DFT results

| Crystal | Space group | System | Functional | Net moment [μB per atom] |
|---|---|---|---|---|
| MgCo3Ni3Sn6 | Cmm2 | +0.8% biaxial strain in the (001) plane | DFT (PBE) | 0.11 |